transition-state theory on rev-vdW-DF2 run on Ni adatom (single, isolated) on monolayer h-BN (remark: the same calculation in r2SCAN+rVV10 missed its lab check on barriers; the prefactor is assumed, and may be tenfold off) finished: hopping rate per path in the easiest direction at 25 °C = 760000 s⁻¹, hopping rate per path in the easiest direction at 100 °C = 2.3e+07 s⁻¹, hopping rate per path in the easiest direction at 250 °C = 1.3e+09 s⁻¹, hopping rate per path in the easiest direction at 400 °C = 1.2e+10 s⁻¹
transition-state theory on PBEsol with r²SCAN+rVV10's prefactor run on a single Au adatom on W(110) under 3% of biaxial tension (remark: not checked against measurements) finished: hopping rate per path in the easiest direction at 25 °C = 2.9e+07 s⁻¹, hopping rate per path in the easiest direction at 100 °C = 2.4e+08 s⁻¹, hopping rate per path in the easiest direction at 250 °C = 2.6e+09 s⁻¹, hopping rate per path in the easiest direction at 400 °C = 1e+10 s⁻¹
transition-state theory on r²SCAN+rVV10 run on one adsorbed Ag atom on the bare (100) surface of TiC (remark: this method missed its lab check on barriers) finished: hopping rate per path in the easiest direction at 25 °C = 2.1e+08 s⁻¹, hopping rate per path in the easiest direction at 100 °C = 9.9e+08 s⁻¹, hopping rate per path in the easiest direction at 250 °C = 5.8e+09 s⁻¹, hopping rate per path in the easiest direction at 400 °C = 1.5e+10 s⁻¹
transition-state theory on PBEsol run on a single Cu adatom on Ti(0001) under 3% of biaxial compression (remark: not checked against measurements; the program warned about an electronic state; the clean slab's structure differs between functionals; only a scale, as the barrier is under 3 kT) finished: hopping rate per path in the easiest direction at 25 °C = 2.6e+11 s⁻¹, hopping rate per path in the easiest direction at 100 °C = 3.8e+11 s⁻¹, hopping rate per path in the easiest direction at 250 °C = 5.9e+11 s⁻¹, hopping rate per path in the easiest direction at 400 °C = 7.5e+11 s⁻¹
transition-state theory on PBEsol with r²SCAN+rVV10's prefactor run on single Pt atom adsorbed on the Ir(111) surface at a biaxial tensile strain of 3% (remark: not checked against measurements) finished: hopping rate per path in the easiest direction at 25 °C = 5.9e+06 s⁻¹, hopping rate per path in the easiest direction at 100 °C = 7.9e+07 s⁻¹, hopping rate per path in the easiest direction at 250 °C = 1.5e+09 s⁻¹, hopping rate per path in the easiest direction at 400 °C = 7.8e+09 s⁻¹
transition-state theory on RPBE with PBEsol's prefactor run on isolated Al adatom on Rh(111) under 1.5% biaxial compressive strain (remark: not checked against measurements) finished: hopping rate per path in the easiest direction at 25 °C = 5.7e+09 s⁻¹, hopping rate per path in the easiest direction at 100 °C = 2.1e+10 s⁻¹, hopping rate per path in the easiest direction at 250 °C = 9.4e+10 s⁻¹
transition-state theory on RPBE with PBEsol's prefactor run on a single Ag adatom on Mo(100) (remark: the same calculation in r2SCAN+rVV10 missed its lab check on barriers) finished: hopping rate per path in the easiest direction at 25 °C = 1.4e+06 s⁻¹, hopping rate per path in the easiest direction at 100 °C = 2.3e+07 s⁻¹, hopping rate per path in the easiest direction at 250 °C = 5.7e+08 s⁻¹, hopping rate per path in the easiest direction at 400 °C = 3.4e+09 s⁻¹
transition-state theory on r²SCAN+rVV10 run on single Mn atom adsorbed on the Ag(111) surface at a biaxial tensile strain of 3% (remark: not checked against measurements; only a scale, as the barrier is under 3 kT) finished: hopping rate per path in the easiest direction at 25 °C = 3e+11 s⁻¹, hopping rate per path in the easiest direction at 100 °C = 4.2e+11 s⁻¹, hopping rate per path in the easiest direction at 250 °C = 6.3e+11 s⁻¹, hopping rate per path in the easiest direction at 400 °C = 7.8e+11 s⁻¹
transition-state theory on r²SCAN+rVV10 with PBEsol's prefactor run on a single Ta adatom on Zr(0001) (remark: this method missed its lab check on barriers; the slab's magnetism may be an artefact) finished: hopping rate per path in the easiest direction at 25 °C = 1.2e+10 s⁻¹, hopping rate per path in the easiest direction at 100 °C = 3.1e+10 s⁻¹
transition-state theory on PBEsol run on W/V(110) (single adatom) (remark: the same calculation in r2SCAN+rVV10 missed its lab check on barriers) finished: hopping rate per path in the easiest direction at 25 °C = 3.4e+06 s⁻¹, hopping rate per path in the easiest direction at 100 °C = 4.7e+07 s⁻¹, hopping rate per path in the easiest direction at 250 °C = 9.3e+08 s⁻¹, hopping rate per path in the easiest direction at 400 °C = 4.9e+09 s⁻¹
transition-state theory on r²SCAN+rVV10 run on a single Co adatom on bare rutile TiO2(110) (remark: this method missed its lab check on barriers; the adatom is metastable, as it's lower once it enters or rearranges the surface; may depend on the cell and k-mesh; depends on the slab's thickness) finished: hopping rate per path in the easiest direction at 25 °C = 350 s⁻¹, hopping rate per path in the easiest direction at 100 °C = 37000 s⁻¹, hopping rate per path in the easiest direction at 250 °C = 7.5e+06 s⁻¹, hopping rate per path in the easiest direction at 400 °C = 1.4e+08 s⁻¹
transition-state theory on PBEsol run on single W adatom on 1 ML pseudomorphic Rh/Cu(111) (remark: not checked against measurements; the added element's arrangement is assumed; the prefactor is assumed, and may be tenfold off) finished: hopping rate per path in the easiest direction at 25 °C = 7.2e+07 s⁻¹, hopping rate per path in the easiest direction at 100 °C = 8.9e+08 s⁻¹, hopping rate per path in the easiest direction at 250 °C = 1.7e+10 s⁻¹, hopping rate per path in the easiest direction at 400 °C = 9.1e+10 s⁻¹
transition-state theory on r²SCAN+rVV10 run on single Mo adatom on Al(111) with Ga in a quarter of its top layer (remark: not checked against measurements; the adatom is metastable, as it's lower once it enters or rearranges the surface; functionals disagree on its spin; the added element's arrangement is assumed; only a scale, as the barrier is under 3 kT) finished: hopping rate per path in the easiest direction at 400 °C = 3.7e+11 s⁻¹
transition-state theory on PBEsol with r²SCAN+rVV10's prefactor run on lone F ad-atom on Nb(100) (remark: the same calculation in r2SCAN+rVV10 missed its lab check on barriers) finished: hopping rate per path in the easiest direction at 25 °C = 7e+08 s⁻¹, hopping rate per path in the easiest direction at 100 °C = 4.6e+09 s⁻¹, hopping rate per path in the easiest direction at 250 °C = 3.9e+10 s⁻¹, hopping rate per path in the easiest direction at 400 °C = 1.3e+11 s⁻¹
transition-state theory on RPBE run on single Al atom adsorbed on the Co(0001) surface at a biaxial tensile strain of 1.5% (remark: not checked against measurements; only a scale, as the barrier is under 3 kT) finished: hopping rate per path in the easiest direction at 25 °C = 4.7e+11 s⁻¹, hopping rate per path in the easiest direction at 100 °C = 6.3e+11 s⁻¹, hopping rate per path in the easiest direction at 250 °C = 8.9e+11 s⁻¹, hopping rate per path in the easiest direction at 400 °C = 1.1e+12 s⁻¹
transition-state theory on RPBE with r²SCAN+rVV10's prefactor run on isolated Ag adatom on Pt(111) under 1.5% biaxial compressive strain (remark: not checked against measurements) finished: hopping rate per path in the easiest direction at 25 °C = 4.5e+10 s⁻¹
transition-state theory on r²SCAN+rVV10 with PBEsol's prefactor run on lone Ge ad-atom on Pd(100) (remark: this method missed its lab check on barriers; the slab's magnetism may be an artefact) finished: hopping rate per path in the easiest direction at 25 °C = 2.2e-08 s⁻¹, hopping rate per path in the easiest direction at 100 °C = 0.00027 s⁻¹, hopping rate per path in the easiest direction at 250 °C = 12 s⁻¹, hopping rate per path in the easiest direction at 400 °C = 4700 s⁻¹
transition-state theory on r²SCAN+rVV10 run on single Ni atom adsorbed on the Ta(110) surface at a biaxial tensile strain of 3% (remark: not checked against measurements; the program warned about an electronic state) finished: hopping rate per path in the easiest direction at 25 °C = 1600 s⁻¹, hopping rate per path in the easiest direction at 100 °C = 110000 s⁻¹, hopping rate per path in the easiest direction at 250 °C = 1.2e+07 s⁻¹, hopping rate per path in the easiest direction at 400 °C = 1.7e+08 s⁻¹
transition-state theory on RPBE run on single N adatom on bare CoSi2(111), ending in a Si-Co-Si trilayer (remark: the same calculation in r2SCAN+rVV10 missed its lab check on barriers; the prefactor is assumed, and may be tenfold off) finished: hopping rate per path in the easiest direction at 25 °C = 2700 s⁻¹, hopping rate per path in the easiest direction at 100 °C = 260000 s⁻¹, hopping rate per path in the easiest direction at 250 °C = 5e+07 s⁻¹, hopping rate per path in the easiest direction at 400 °C = 1e+09 s⁻¹
transition-state theory on HSE06//r²SCAN+rVV10 with r²SCAN+rVV10's prefactor run on one adsorbed Ga atom on the bare (110) surface of InP (remark: the same calculation in r2SCAN+rVV10 missed its lab check on barriers) finished: hopping rate per path in the easiest direction at 25 °C = 1.7e+10 s⁻¹, hopping rate per path in the easiest direction at 100 °C = 4.3e+10 s⁻¹
transition-state theory on RPBE with r²SCAN+rVV10's prefactor run on lone Cr ad-atom on Mg(0001) (remark: the same calculation in r2SCAN+rVV10 missed its lab check on barriers; only a scale, as the barrier is under 3 kT) finished: hopping rate per path in the easiest direction at 25 °C = 1.5e+12 s⁻¹, hopping rate per path in the easiest direction at 100 °C = 1.5e+12 s⁻¹, hopping rate per path in the easiest direction at 250 °C = 1.5e+12 s⁻¹, hopping rate per path in the easiest direction at 400 °C = 1.5e+12 s⁻¹
transition-state theory on r²SCAN+rVV10 with rev-vdW-DF2's prefactor run on a single Zn adatom on bare β-Mo2N(001) (remark: this method missed its lab check on barriers; the slab's magnetism may be an artefact) finished: hopping rate per path in the easiest direction at 25 °C = 0.053 s⁻¹, hopping rate per path in the easiest direction at 100 °C = 46 s⁻¹, hopping rate per path in the easiest direction at 250 °C = 100000 s⁻¹, hopping rate per path in the easiest direction at 400 °C = 7.4e+06 s⁻¹
transition-state theory on RPBE with r²SCAN+rVV10's prefactor run on lone Sn ad-atom on Ru(0001) (remark: the same calculation in r2SCAN+rVV10 missed its lab check on barriers; only a scale, as the barrier is under 3 kT) finished: hopping rate per path in the easiest direction at 100 °C = 1.3e+11 s⁻¹, hopping rate per path in the easiest direction at 250 °C = 2.6e+11 s⁻¹, hopping rate per path in the easiest direction at 400 °C = 3.9e+11 s⁻¹